Simulation summary

amorphous Ga-Zn oxide (Ga:Zn = 5:1), O atom (bonded to 3 Ga and 1 Zn; 3.74 Å from the defect) at interstitial H (charge -1; as H on metal; nearest metals Zn at 1.7 Å, Ga at 1.7 Å, Zn at 2.5 Å, Ga at 2.9 Å and Ga at 3.1 Å) by LAK on r²SCAN geometries (remark: such values missed their lab check; a learned potential made the glass; usually not the lowest form at this charge) -> C_Q(¹⁷O) 3.40 MHz
amorphous InGaZnO_x (In/Ga/Zn molar ratio 2/3/1), O atom (bonded to 1 In and 2 Ga; 2.42 Å from the defect) at an O vacancy (charge 0; the missing O was bonded to 2 In and 1 Ga; nearest metals Ga at 1.5 Å, In at 1.7 Å, In at 2.5 Å, Ga at 2.8 Å and Zn at 3.1 Å) by r2SCAN (remark: such values missed their lab check; a learned potential made the glass) -> C_Q(¹⁷O) 5.72 MHz, EFG asymmetry parameter η 0.74
hydroxylated α-cristobalite SiO₂(101) (single silanols, 4.9 OH/nm²), Si atom (in C10H28GeO2SbSi2; bonded to 3 C and Sb; one of 2 alike) of the adsorbed product of the step O-Ge(OEt)3* + Sb(SiMe3)3 → O-Ge(OEt)2(Sb(SiMe3)2)* + SiMe3(OEt) (earlier: Ge(OEt)4 binds at O-H and loses OEt as EtOH), adsorbed at a surface density of 0.61 × 10¹⁴ per cm² by r²SCAN ΔSCF on r²SCAN+rVV10 geometries (remark: its lab check passed, but had no case like this; the product may have lower forms; less sure, as electrons probably drifted into a level that the hole pulls down) -> Si 2p3/2 core ionization energy (relative to the vacuum level of the surface with no adsorbate, calibrated using one experimental peak) 105.85 eV, ΔEB(Si 2p3/2) relative to the substrate line -2.80 eV, final-state contribution to the Si 2p3/2 core-level shift relative to the substrate peak -1.14 eV
Si(OEt)4 adsorbed on fluorinated bixbyite In2O3(111), with 3.4 bridging F per nm², non-dissociative adsorption, θ = 0.56 nm⁻² by ωB97M-V//r²SCAN+rVV10 (remark: not checked against measurements; a bond of the surface opens) -> adsorption energy E_ads (negative = exothermic) -2.26 eV
wurtzite aluminum nitride [P6₃mc], (Mg_Al–V_N) defect complex, charge -1, spin 1/2, about Cs symmetry, nucleus: Al with 4 N at 1.88 to 1.89 Å, 3.04 Å from the atom with the most spin by DD-PBE0 on HSE06 geometries (remark: the sign means little, as η is near 1) -> quadrupole coupling constant CQ(²⁷Al) -0.82 MHz
orthorhombic titanium disilicide [Cmcm], Au diffusion via vacancies, on the Si site, paired with a V_Si, axes a < c < b by r2SCAN (remark: not checked against measurements; activation energies built on it missed their lab check) -> migration energy in the (010) plane 1.07 eV, upper bound on the 3D migration barrier 2.39 eV, energy of the highest solute–vacancy exchange transition state above the lowest-energy solute–vacancy pair 1.07 eV
cubic hafnium nitride [Fm3̄m], Sn diffusion via vacancies, substitutional on the Hf site, paired with V_Hf by PBEsol on r²SCAN geometries (remark: the same calculation in r2SCAN missed its lab check) -> activation energy of diffusion at a fixed vacancy concentration 4.01 eV
CuScP₂Se₆ monolayer with the CuInP₂S₆ prototype structure, with the ferroelectric distortion removed, ferroelectric-phase lattice kept by HSE06 on r²SCAN+rVV10 geometries (remark: not checked against measurements) -> energy relative to the polar phase 55.49 meV per 10-atom cell
SiO2 on Si3N4, Si atom (bonded to 3 N at 1.60 to 1.68 Å; 2.1 Å from the defect's centre; 6.6 Å into the amorphous Si3N4 from the interface) at an N vacancy (charge 0; spin moment 1 μB; 6.2 Å into the amorphous Si3N4 from the interface) in a stack by PBEsol ΔSCF on HSE06 geometries (remark: atoms' shifts narrowly missed their lab check; one small model of the interface; the frozen core made Si's shifts 12% too large in test molecules) -> initial-state contribution to the Si 2p core-level shift relative to the mean line position inside defect-free amorphous Si₃N₄ -0.03 eV, total minus initial-state Si 2p BE shift, both measured from the mean line inside the amorphous Si₃N₄ with the defect absent -0.20 eV
4H-silicon carbide, (P_C–Hᵢ) defect complex, quasi-cubic (k) C site, total magnetic moment 1 μB for q = +1 and 0 μB for q = 0, metastable configuration for q = +1 by HISS + one-dimensional multiphonon theory with HSE06 coupling (remark: one charge is never the lowest (negative U); near or past the s-wave limit, so it only shows fast capture; such values missed their lab check badly, and real capture can be far faster) -> direct multiphonon hole capture cross-section at 300 K, charge state 0 4e-14 cm²
H/Si₀.₅Ge₀.₅(100)-(2×1) with two H per dimer (one on each atom), band of the antisymmetric deformation of CH3 bonded to C (mixed with the scissor of CH2 bonded to C and N; antisymmetric deformation of CH3 bonded to N; 8 modes per cell) at the reacting site after the step Si-H* + Hf(NEtMe)4 → Si-Hf(NEtMe)3* + HNEtMe, supercell cross-section 1.2 nm² by PBEsol (remark: not checked against measurements; one random arrangement of the alloy; the product may have lower forms; rough, from few k-points) -> IR intensity per cell summed over both in-plane directions 110 km/mol
thermal ALD of Mo on Mo(110) from Mo(CO)6, then N2H4, doses: 10 Pa for 2 s then 100 Pa for 10 s, with 5 s purges by a mean-field microkinetic model on RPBE//rev-vdW-DF2 (worse than guessing on published processes) (remark: this model missed its lab check; the model has no sink for the precursor's carbon, so any that stays limits growth; saturation is unsure, as dense layers rebuild the surface; unlimited, CVD-like growth from an endless supply of gas, with solid C favoured; not yet steady) -> net Mo deposition per ALD cycle at 200 °C 790 atoms/nm², net Mo deposition per ALD cycle at 300 °C 86 atoms/nm²
a single Bi adatom at a close-packed step of Ni(100) by r²SCAN+rVV10 (remark: this method missed its lab check on barriers) -> energy barrier for adatom hops across the upper terrace 0.659 eV, edge-diffusion activation barrier at the lower step edge (hop mechanism) 0.384 eV, step-descent barrier by hopping, from the upper step edge 1.160 eV, EES (hopping), descent saddle relative to terrace saddle 0.656 eV, downhill exchange barrier at the step, from the upper edge 0.996 eV, EES (exchange), descent saddle relative to terrace saddle 0.492 eV
monoclinic IGZO [P2/m], (Mg_Zn–W_In) defect complex, Ga and Zn ordered in rows, charge +2, spin 1/2, on the In site with 6 O at a mean 2.19 Å, about C1 symmetry, nucleus: In with 6 O at 2.13 to 2.29 Å, 3.35 Å from the atom with the most spin, mean of 2 alike by r²SCAN on HSE06 geometries (remark: sensitive to the k-mesh) -> indium-115 quadrupole coupling constant eQV_zz/h 157 MHz, atomic spin population (Voronoi partitioning) 0.018 electrons
gas-phase ligand-exchange reaction TaHI₄ + AlH₃ → TaH₂I₃ + AlH₂I by transition-state theory with Eckart tunneling on ωB97M-V//ωB97X-D3(BJ) (remark: not checked against measurements; in ωB97M-V at 300 °C it's limited by collisions, so only an upper bound; overstated, as the saddle lies below the reactants) -> log₁₀ of the rate coefficient in cm³ molecule⁻¹ s⁻¹ at 100 °C in the high-pressure limit -9.4, log₁₀ of the rate coefficient in cm³ molecule⁻¹ s⁻¹ at 200 °C in the high-pressure limit -9.3, log₁₀ of the rate coefficient in cm³ molecule⁻¹ s⁻¹ at 300 °C in the high-pressure limit -9.3, log₁₀ of the rate coefficient in cm³ molecule⁻¹ s⁻¹ at 400 °C in the high-pressure limit -9.3
Si₂Cl₆ on clean Pd(111), non-dissociative adsorption, θ = 0.95 nm⁻² by r²SCAN+rVV10 (remark: at best metastable, as a reacted form is lower in r2SCAN+rVV10) -> energy cost of deforming the surface to its adsorbed geometry 0.01 eV, adsorbate strain energy (distortion/interaction analysis) 0.12 eV, adsorbate-surface interaction energy relative to the deformed fragments -1.30 eV, non-local dispersion part of the adsorption energy -0.78 eV